First-principles data

When TiCuZn (space group P4mm) (in the TiRhZn lattice) is calculated with r²SCAN+rVV10, the N(E) within ~0.2 eV of EF is 0.636 states/eV per atom, the degree of spin polarisation around EF is 20.94 % and the highest spin magnetic moment among all atomic sites is 0.753 Bohr magnetons.

We ran r²SCAN+D3(BJ) on LiSe8 (space group P-1) and found that its N(E) within ~0.2 eV of EF is 0.218 states/eV per atom, its G_Hill is 6.74 GPa, its Hill-averaged Young's modulus is 17.51 GPa and its VRH Poisson's ratio is 0.299.